formula & symmetry & method & r²SCAN bandgap excluding SOC [eV] \\
\hline
Ba₂Sr₅B₄S₁₃ & C2/c & r2SCAN & 2.87 \\
Sc₂Te₃ (scandium(III) telluride) & P-31c & r2SCAN & 0.49 \\